Calculations on the (01-18) surface plane of MnNi4Zn3 (No. 166) with RPBE yield a DFT-RPBE adsorption energy E_ads of H of -0.56 eV, a DFT-RPBE adsorption energy E_ads of S of -2.03 eV and a RPBE adsorption energy difference E_ads(H) − E_ads(S) of 1.48 eV.

Calculations on the (111) surface plane of GdHg2Sn (No. 123) with RPBE yield a DFT-RPBE adsorption energy E_ads of H of 0.15 eV, a DFT-RPBE adsorption energy E_ads of Cl of -1.66 eV and a RPBE adsorption energy difference E_ads(H) − E_ads(Cl) of 1.81 eV.

With RPBE, we obtain for the (110) surface plane of ThPd2Zn9 (No. 141) (slab: large) a DFT-RPBE adsorption energy E_ads of H of -0.216 eV.

Calculations on the (311) surface of C54 TiGe2 (Fddd) with RPBE yield a DFT-RPBE adsorption energy E_ads of H of -0.06 eV, a ΔE_OH* (RPBE) of -1.31 eV and a RPBE-calculated ΔE_ads(H) − ΔE_ads(OH) of 1.25 eV.

With RPBE, we obtain for the (11-21) surface plane of GdMgIn (No. 189) a DFT-RPBE adsorption energy E_ads of H of -0.74 eV, a ΔE_OH* (RPBE) of -2.16 eV and a RPBE-calculated ΔE_ads(H) − ΔE_ads(OH) of 1.41 eV.

With RPBE, we obtain for the (20-1) surface plane of Sc2CoSi2 (No. 12) a DFT-RPBE adsorption energy E_ads of H of -0.236 eV.

Calculations on the (01-12) surface of Li2Ag2Ge (R-3m) with RPBE yield a DFT-RPBE adsorption energy E_ads of H of -0.03 eV, a ΔE_CH3* (RPBE) of 0.90 eV and a RPBE-calculated ΔE_ads(H) − ΔE_ads(CH3) of -0.94 eV.

Calculations on the (010) surface plane of alpha-titanium monoxide with RPBE yield a DFT-RPBE adsorption energy E_ads of H of -0.582 eV.